According to r2SCAN+rVV10, averaged at 300 K, KSnSb [R3m] has a ⟨m$_h$*⟩ of 0.34 m_e.

According to r2SCAN, without spin-orbit coupling, averaged at 300 K, Sr3SnSe2S2 [Fmm2] has a ⟨m$_h$*⟩ of 0.23 m_e.

At the r2SCAN+rVV10, averaged at 300 K level, rhombohedral thallium pyrovanadate [#166] shows a ⟨m$_h$*⟩ of 0.57 m_e.

At the r2SCAN+rVV10, averaged at 300 K level, Mo2SBr2 [Cmcm] shows a ⟨m$_h$*⟩ of 0.67 m_e.

According to r2SCAN, averaged at 300 K, orthorhombic SrZn$_2$O$_3$ [#71] has a ⟨m$_h$*⟩ of 1.18 m_e.

At the PBE, averaged at 300 K level, tetragonal KLiSn$_4$Te$_5$ [#82] shows a ⟨m$_h$*⟩ of 0.37 m_e.

At the a calculation of effective masses (r2SCAN on HSE06's structure, without spin-orbit coupling) level, NaInGe$_2$O$_6$ pyroxene shows a ⟨m$_h$*⟩ of 4.51 m_e, a conduction-band density of states effective mass of 0.34 m_e, a m*$_e$ along the lightest axis of 0.33 m_e, an effective electron mass m$_n$* in the direction of largest mass of 0.35 m_e, a vertical energy gap from the conduction band edge to the next band up of 2.92 eV and a valence-band DOS effective mass of 7.33 m_e.

According to r2SCAN, averaged at 300 K, scheelite-type hafnium(IV) silicate [#88] has a ⟨m$_h$*⟩ of 2.30 m_e.

According to r2SCAN+D4, averaged at 300 K, monoclinic NbS$_2$BrCl [#8] has a ⟨m$_h$*⟩ of 1.37 m_e.

At the r2SCAN+rVV10, averaged at 300 K level, orthorhombic Ga$_3$Sb$_2$As [#36] shows a ⟨m$_h$*⟩ of 0.45 m_e.

According to r2SCAN, averaged at 300 K, Li3As [P63/mmc] has a ⟨m$_h$*⟩ of 0.94 m_e.

According to a calculation of effective masses (r2SCAN on HSE06's structure, without spin-orbit coupling), trigonal BiGeSbO$_6$ [#149] has a ⟨m$_h$*⟩ of 0.64 m_e, a conduction-band density of states effective mass of 0.44 m_e, a m*$_e$ along the lightest axis of 0.37 m_e, an effective electron mass m$_n$* in the direction of largest mass of 0.69 m_e, a vertical energy gap from the conduction band edge to the next band up of 1.68 eV and a valence-band DOS effective mass of 1.01 m_e.

At the r2SCAN+rVV10, averaged at 300 K level, orthorhombic stannous iodide [#62] shows a ⟨m$_h$*⟩ of 1.249 m_e.

According to r2SCAN+rVV10, averaged at 300 K, rock-salt barium monotelluride [#225] has a ⟨m$_h$*⟩ of 0.64 m_e.

At the r2SCAN, averaged at 300 K level, thortveitite-type scandium digermanate [#12] shows a ⟨m$_h$*⟩ of 6.56 m_e.

According to r2SCAN+rVV10, averaged at 300 K, tetragonal AgAuI$_2$ [#122] has a ⟨m$_h$*⟩ of 0.72 m_e.

According to r2SCAN, averaged at 300 K, triclinic InGaS$_2$ [#2] has a ⟨m$_h$*⟩ of 0.43 m_e.

At the r2SCAN, averaged at 300 K level, YOCl [R-3m] shows a ⟨m$_h$*⟩ of 2.38 m_e.

According to r2SCAN+rVV10, averaged at 300 K, trigonal Pb$_5$Bi$_2$S$_8$ [#164] has a ⟨m$_h$*⟩ of 0.65 m_e.

At the r2SCAN+D4, averaged at 300 K level, monoclinic BiCd$_2$As$_3$Cl$_4$ [#6] shows a ⟨m$_h$*⟩ of 0.27 m_e.

At the r2SCAN, averaged at 300 K level, monoclinic KFePdO$_4$ [#10] shows a ⟨m$_h$*⟩ of 1.628 m_e.

According to a calculation of effective masses (r2SCAN on HSE06's structure, without spin-orbit coupling), monoclinic sodium metathioantimonite [#7] has a ⟨m$_h$*⟩ of 0.86 m_e, a conduction-band density of states effective mass of 0.88 m_e, a m*$_e$ along the lightest axis of 0.22 m_e, an effective electron mass m$_n$* in the direction of largest mass of 2.08 m_e, a vertical energy gap from the conduction band edge to the next band up of 0.19 eV and a valence-band DOS effective mass of 1.21 m_e.

According to r2SCAN+rVV10, averaged at 300 K, rhombohedral Mg$_5$SnSb$_2$ [#166] has a ⟨m$_h$*⟩ of 0.55 m_e.

At the r2SCAN, averaged at 300 K level, hexagonal BaZnBe$_2$O$_4$ [#190] shows a ⟨m$_h$*⟩ of 1.52 m_e.